First-principles data

| crystal | symmetry | functional | reciprocal of the direction-averaged inverse hole effective mass [m_0] |
|---|---|---|---|
| AuCNS | R3m | GGA-PBEsol | 0.527 |